Simulation summary

Task: estimate the r²SCAN result for an O atom (bonded to 3 In; 3.24 Å from the defect) at interstitial H (charge +1; as a hydroxyl; nearest metals In at 2.3 Å, In at 2.5 Å, In at 2.6 Å, Zn at 2.7 Å and In at 2.8 Å) in amorphous phase of In-Ga-Zn-O with 3:2:1 cation stoichiometry (remark: such values missed their lab check; a learned potential made the glass).
Answer: ¹⁷O C_Q 5.17 MHz and asymmetry parameter η of the electric field gradient tensor 0.49